Computed values

Compound; System; Theory; Remark; Shortest bond from adsorbate Al to surface Mo [Å]; Shortest bond from adsorbate C to surface Mo [Å]; Longest Al-C bond length within the adsorbate [Å]
Al(CH3)3 adsorbed on Mo(110) precovered with 5.3 Cl per nm²; 1.12 nm² cell; rev-vdW-DF2; an adsorbed state may be short-lived; 2.69; 2.58; 2.02